Calculated properties

Q: What does r2SCAN give for hexagonal AlAsHNa [P63mc, No. 186]?
A: The average volume per atom is 19 A^3/atom.

Q: What does WC give for cubic Fe3V [Pm-3m, No. 221] (remark: doubtful)?
A: The average volume per atom is 11 A^3/atom.

Task: estimate the MACE-MPA-0 (machine-learned potential) result for rhombohedral BiF6K2Rb [R3, No. 146] (biaxial ε∥ = +3%, (11-20) plane).
Answer: average volume per atom 23 A^3/atom

Task: estimate the SevenNet-l3i5 (machine-learned potential) result for tetragonal Hf5NbPd2 [I4/mmm, No. 139].
Answer: average volume per atom 20 A^3/atom